First-principles data

compound  symmetry  case  functional  remark  result
Ga$_4$Al$_4$As$_5$Sb$_3$  P3m1  Sn replacing Ga (SnGa) (site 2 of 4), 1 in every 12 substituted  MN15  doubtful  total spin moment per cell 0.000 μ_B; maximum atom-resolved spin moment 0.000 μ_B
YbHg  Pm-3m  (110) surface, 10.4-Å-thick slab  PET-OMat-S (machine-learned potential)  -  γ$_{surf}$ 0.83 J m⁻²